Crystal  Symmetry  Method  Remark  E_form [eV per atom]
trigonal SrAl₂Ge₂O₈  P3̄, trigonal  WC  doubtful: it includes the strain energy of another functional's geometry  -2.45
tetragonal KCd₂InTe₄  I4̄2m, tetragonal  MACE-MPA-0 (machine-learned potential)  -  -0.53
monoclinic ordered RbHgTe₀.₅Se₀.₅  C2/m, monoclinic  r²SCAN+SOC  -  -0.73
orthorhombic Cs₂Na₂HfTe₄  C222, orthorhombic  PBEsol  -  -0.94
MgLa4Ga  P4/mmm  r2SCAN  -  -0.23
monoclinic AcLuO₂Se  C2/m, monoclinic  r²SCAN+D3(BJ)  doubtful: it includes the strain energy of another functional's geometry  -3.33
rhombohedral PdAlO₂  R3̄m, rhombohedral  HSE06  -  -2.15
rhombohedral MgBe₃S₂Te₂  R3m, rhombohedral  HSE06  -  -0.72